DFT-PBEsol run on Ge3Si (space group R3m), +1% biaxial strain in the (0001) plane finished: volume = 22.4 Å³/atom
vdW-DF2 run on SrPbAlTaO6 (space group F-43m, cubic) finished: volume = 12.8 Å³/atom